DFT results

Within PBE, Hg2InGa3Se8 in C2 (remark: doubtful: it includes the strain energy of another functional's geometry) is found to have an E_mix (ref. HgIn₂Se₄ and HgGa₂Se₄, both I4̄) of 4.068 meV/atom.